* monoclinic HfO2 in P21/c, Si on Hf's site next to Ta on Hf's site, charge 0, spin 1/2, about C1 symmetry, nucleus: O with 1 Si at 1.67 Å and 2 Hf at 2.13 to 2.18 Å, 1.67 Å from the atom with the most spin: DD-PBE0 on HSE06 geometries isotropic ¹⁷O hyperfine coupling a -67.2 MHz, axial ¹⁷O hyperfine coupling b (A∥ = a + 2b) -8.94 MHz, quadrupole coupling eQVzz/h of ¹⁷O -3.27 MHz, net spin on the atom (in its Voronoi cell) 0.056 electrons
* θ-Al2O3 in C2/m, Hf on Al's site next to a vacancy of Al, charge -1, spin 1/2, on the Al site with 4 O at a mean 1.77 Å and the Al site with 6 O at a mean 1.93 Å, about Cs symmetry, nucleus: O with 2 Al at 1.89 to 1.90 Å, with the most spin: PBEsol on HSE06 geometries isotropic ¹⁷O hyperfine coupling a -28.7 MHz, axial ¹⁷O hyperfine coupling b (A∥ = a + 2b) -107 MHz, quadrupole coupling eQVzz/h of ¹⁷O -11.9 MHz, net spin on the atom (in its Voronoi cell) 0.728 electrons
* beta-Ga2O3 in C2/m, Fe on Ga's site next to Sn on Ga's site, charge +1, spin 5/2, on the Ga site with 6 O at a mean 2.00 Å and the Ga site with 6 O at a mean 2.00 Å, about C1 symmetry, nucleus: O with 3 Ga at 1.87 to 2.08 Å and 1 Fe at 2.12 Å, 2.12 Å from the atom with the most spin: PBEsol on HSE06 geometries isotropic ¹⁷O hyperfine coupling a -9.82 MHz, axial ¹⁷O hyperfine coupling b (A∥ = a + 2b) -2.70 MHz, quadrupole coupling eQVzz/h of ¹⁷O -2.45 MHz, net spin on the atom (in its Voronoi cell) 0.090 electrons
* monoclinic O<sub>2</sub>Zr in P2<sub>1</sub>/c, #14, Ga<sub>Zr</sub>–V<sub>O</sub> center, charge 0, spin 1/2, on the O site with 3 Zr at a mean 2.09 Å, about C1 symmetry, nucleus: O with 4 Zr at 2.11 to 2.28 Å, 4.97 Å from the atom with the most spin: r2SCAN on HSE06 geometries (remark: this charge is never the stable one; in a test radical the isotropic part was over 25% off the all-electron value) isotropic ¹⁷O hyperfine coupling a -6.79 MHz, axial ¹⁷O hyperfine coupling b (A∥ = a + 2b) -1.12 MHz
* HfZrO4 in Pc, Mg on Hf's site next to N on O's site, polar orthorhombic phase, Hf and Zr in alternate (001) planes, charge +2, spin 1/2, on the O site with 2 Hf and 1 Zr at a mean 2.11 Å, about C1 symmetry, nucleus: O with 1 N at 1.34 Å, 1 Mg at 2.09 Å, 1 Zr at 2.39 Å and 1 Hf at 2.89 Å, 1.34 Å from the atom with the most spin: r2SCAN on HSE06 geometries (remark: in a test radical the isotropic part was over 25% off the all-electron value) isotropic ¹⁷O hyperfine coupling a -31.2 MHz, axial ¹⁷O hyperfine coupling b (A∥ = a + 2b) -36.0 MHz
* α-quartz O<sub>2</sub>Si in P3<sub>2</sub>21, #154, Pb<sub>Si</sub>, charge -1, spin 1/2, about C1 symmetry, nucleus: O with 1 Si at 1.59 Å and 1 Pb at 2.18 Å, 2.18 Å from the atom with the most spin: DD-PBE0 on HSE06 geometries isotropic ¹⁷O hyperfine coupling a -128 MHz, axial ¹⁷O hyperfine coupling b (A∥ = a + 2b) -43.5 MHz, quadrupole coupling eQVzz/h of ¹⁷O 4.51 MHz, net spin on the atom (in its Voronoi cell) 0.253 electrons
* rutile O<sub>2</sub>Ti in P4<sub>2</sub>/mnm, #136, Y<sub>Ti</sub>, charge 0, spin 1/2, about C1 symmetry, nucleus: O with 3 Ti at 1.95 to 1.99 Å, 2.73 Å from the atom with the most spin: DD-PBE0 on HSE06 geometries isotropic ¹⁷O hyperfine coupling a -5.91 MHz, axial ¹⁷O hyperfine coupling b (A∥ = a + 2b) -5.77 MHz, net spin on the atom (in its Voronoi cell) 0.033 electrons
* bixbyite In<sub>2</sub>O<sub>3</sub>, Mg<sub>In</sub>–Zn<sub>In</sub> center, charge -1, spin 1/2, on the In site with 6 O at a mean 2.18 Å and the In site with 6 O at a mean 2.19 Å, about C1 symmetry, nucleus: O with 2 In at 2.17 to 2.26 Å and 1 Mg at 2.18 Å, with the most spin: DD-PBE0 on HSE06 geometries (remark: this charge is never the stable one) isotropic ¹⁷O hyperfine coupling a -45.9 MHz, axial ¹⁷O hyperfine coupling b (A∥ = a + 2b) -126 MHz, quadrupole coupling eQVzz/h of ¹⁷O -14.0 MHz, net spin on the atom (in its Voronoi cell) 0.854 electrons
* OZn, Ag<sub>Zn</sub>–In<sub>Zn</sub> center, charge +1, spin 1/2, about C1 symmetry, nucleus: O with 4 Zn at 1.97 to 2.01 Å, 3.06 Å from the atom with the most spin: PBEsol on HSE06 geometries isotropic ¹⁷O hyperfine coupling a -10.7 MHz, axial ¹⁷O hyperfine coupling b (A∥ = a + 2b) -2.35 MHz, quadrupole coupling eQVzz/h of ¹⁷O 0.69 MHz, net spin on the atom (in its Voronoi cell) 0.016 electrons
* MgO in Fm-3m, F on O's site next to Ti on Mg's site, charge +1, spin 1, about C4v symmetry, nucleus: O with 5 Mg at 2.09 to 2.14 Å and 1 Ti at 2.13 Å, 2.13 Å from the atom with the most spin, mean of 4 alike: DFT-HSE06 isotropic ¹⁷O hyperfine coupling a 1.04 MHz, axial ¹⁷O hyperfine coupling b (A∥ = a + 2b) -2.14 MHz, quadrupole coupling eQVzz/h of ¹⁷O 0.38 MHz, field-gradient asymmetry η 0.21, net spin on the atom (in its Voronoi cell) 0.035 electrons, net p spin on the atom (in its PAW sphere) 0.006 electrons
* c-BN, C<sub>B</sub>–O<sub>N</sub> center, charge +1, spin 1/2, about C3v symmetry, nucleus: O with 3 B at 1.53 Å, part of the defect, 2.16 Å from the atom with the most spin: DFT-HSE06 isotropic ¹⁷O hyperfine coupling a -109 MHz, axial ¹⁷O hyperfine coupling b (A∥ = a + 2b) -13.4 MHz, quadrupole coupling eQVzz/h of ¹⁷O 7.61 MHz, field-gradient asymmetry η 0.00, net spin on the atom (in its Voronoi cell) 0.081 electrons, net s spin on the atom (in its PAW sphere) 0.012 electrons
* HfSiO4 in I41/amd, La on Hf's site, charge 0, spin 1/2, about C1 symmetry, nucleus: O with 1 Si at 1.59 Å, 1 Hf at 2.11 Å and 1 La at 2.45 Å, 2.41 Å from the atom with the most spin: DFT-HSE06 (remark: the defect's images may have set the spin's place) isotropic ¹⁷O hyperfine coupling a -5.24 MHz, axial ¹⁷O hyperfine coupling b (A∥ = a + 2b) -15.9 MHz, quadrupole coupling eQVzz/h of ¹⁷O 3.59 MHz, field-gradient asymmetry η 0.56, net spin on the atom (in its Voronoi cell) 0.087 electrons, net s spin on the atom (in its PAW sphere) 0.001 electrons
* tetragonal SrTiO3 in I4/mcm, Al on Ti's site next to interstitial H, charge +1, spin 1/2, about C1 symmetry, nucleus: O with 1 H at 1.82 Å, 1 Al at 1.89 Å, 1 Ti at 2.22 Å and 3 Sr at 2.71 to 2.86 Å, 2.37 Å from the atom with the most spin: PBEsol on HSE06 geometries (remark: some of the distortion may be the host's own) isotropic ¹⁷O hyperfine coupling a -24.4 MHz, axial ¹⁷O hyperfine coupling b (A∥ = a + 2b) -52.1 MHz, quadrupole coupling eQVzz/h of ¹⁷O -4.74 MHz, net spin on the atom (in its Voronoi cell) 0.346 electrons
* zircon (O<sub>4</sub>SiZr), La<sub>Zr</sub>–La<sub>Zr</sub> center, charge +2, spin 2, about C2 symmetry, nucleus: O with 1 Si at 1.66 Å, 1 Zr at 2.15 Å and 1 La at 2.73 Å, 5.14 Å from the atom with the most spin, mean of 2 alike: DD-PBE0 on HSE06 geometries (remark: the defect's images may have set the spin's place) isotropic ¹⁷O hyperfine coupling a -16.1 MHz, axial ¹⁷O hyperfine coupling b (A∥ = a + 2b) -20.5 MHz, quadrupole coupling eQVzz/h of ¹⁷O -8.35 MHz, net spin on the atom (in its Voronoi cell) 0.506 electrons